First-principles data

BaPtAuAs2 (Cmme, no. 67) by vdW-DF-cx => electronic density of states near the Fermi level (within about 0.4 eV) 0.302 states/eV per atom
CaAuBi2 (P4/nmm), neutral O interstitial, 32-atom cell by DFT-HSE06 => electronic density of states near the Fermi level (within about 0.4 eV) 0.424 states/eV per atom
LaAg5 (F-43m, no. 216), neutral nitrogen at an interstitial site, 24-atom simulation cell by DFT-HSE06 => electronic density of states near the Fermi level (within about 0.4 eV) 0.384 states/eV per atom
Au6In (P4/mmm), Cd substituting for In, 1 in 4 by DFT-PBEsol (remark: doubtful: the k-mesh, or the interpolation on it, may be too coarse) => electronic density of states near the Fermi level (within about 0.4 eV) 0.309 states/eV per atom
ZrRhGa (Amm2, no. 38) by DFT-HSE06 => electronic density of states near the Fermi level (within about 0.4 eV) 0.484 states/eV per atom
Zr4NiSi4 (C2/m), neutral Si vacancy (10-fold site), 27-atom cell by r2SCAN+SOC (remark: doubtful: the average over energy may be far from the value at the Fermi level itself, and can even change the other way) => electronic density of states near the Fermi level (within about 0.4 eV) 0.506 states/eV per atom
Co3Cu3Te8 (R-3m, no. 166), neutral vacancy on the cobalt sublattice, 28-atom simulation cell by DFT (LDA) => electronic density of states near the Fermi level (within about 0.4 eV) 0.620 states/eV per atom
A15 V3Pt by r2SCAN+SOC => electronic density of states near the Fermi level (within about 0.4 eV) 1.137 states/eV per atom
Ca3Ni4Si4N3 (I4/mmm), Al substituting for Si (site 1 of 2), 25% Al by HSE03 => electronic density of states near the Fermi level (within about 0.4 eV) 0.183 states/eV per atom
Nb3Zn (Pm-3n, no. 223), gallium atom occupying a zinc lattice site, on 1 of 8 sublattice sites by SOGGA => electronic density of states near the Fermi level (within about 0.4 eV) 1.239 states/eV per atom
tetragonal spinel nickel rhodite, bromine atom occupying an oxygen lattice site, on 1 of 16 sublattice sites by SOGGA => electronic density of states near the Fermi level (within about 0.4 eV) 0.558 states/eV per atom, spin polarization near the Fermi level -64.37 %, total magnetization of the cell 7.002 Bohr magnetons, largest local magnetic moment (spin contribution) 1.261 Bohr magnetons
cobalt(II) selenide (P-3m1, no. 164), neutral hydrogen at an interstitial site, 36-atom simulation cell by DFT-r2SCAN => electronic density of states near the Fermi level (within about 0.4 eV) 0.902 states/eV per atom
CoCuAl4 (P3m1, no. 156) by HSE12 => electronic density of states near the Fermi level (within about 0.4 eV) 0.306 states/eV per atom, spin polarization near the Fermi level -9.76 %, largest local magnetic moment (spin contribution) 1.819 Bohr magnetons
HfTi3Pd2 (P4mm), neutral Pd vacancy (8-fold site), 24-atom cell by DFT-PBEsol => electronic density of states near the Fermi level (within about 0.4 eV) 0.848 states/eV per atom
LaCo2Zn5 (Immm, no. 71), neutral interstitial zinc, 32-atom simulation cell by DFT (LDA) => electronic density of states near the Fermi level (within about 0.4 eV) 0.664 states/eV per atom
AuNbS3 (Cmcm, no. 63), neutral interstitial sulfur, 30-atom simulation cell by DFT-PBEsol => electronic density of states near the Fermi level (within about 0.4 eV) 0.241 states/eV per atom
Nb5Te4 (I4/m, no. 87), lanthanum atom occupying a niobium lattice site (12-fold site), on 1 of 15 sublattice sites by r2SCAN+SOC => electronic density of states near the Fermi level (within about 0.4 eV) 0.634 states/eV per atom
tungsten triselenide (P21/m, no. 11) by rVV10 => electronic density of states near the Fermi level (within about 0.4 eV) 0.407 states/eV per atom
Zn4In4Ga3Ge (P1, no. 1) by DFT-HSE06 => electronic density of states near the Fermi level (within about 0.4 eV) 0.310 states/eV per atom
Re3P4 (P-1, no. 2), neutral vacancy on the rhenium sublattice (6-fold site), 35-atom simulation cell by DFT-PBEsol => electronic density of states near the Fermi level (within about 0.4 eV) 0.361 states/eV per atom
Pt8Te (I4/mmm, no. 139) by DFT-HSE06 => electronic density of states near the Fermi level (within about 0.4 eV) 0.709 states/eV per atom
Hf5Ge3 (P63/mcm, no. 193) by DFT-HSE06 => electronic density of states near the Fermi level (within about 0.4 eV) 0.366 states/eV per atom
SnGe4 (Cm) by r2SCAN+rVV10 => electronic density of states near the Fermi level (within about 0.4 eV) 0.033 states/eV per atom
Ti4N2AsSb (P-6m2) by mTASK => electronic density of states near the Fermi level (within about 0.4 eV) 0.444 states/eV per atom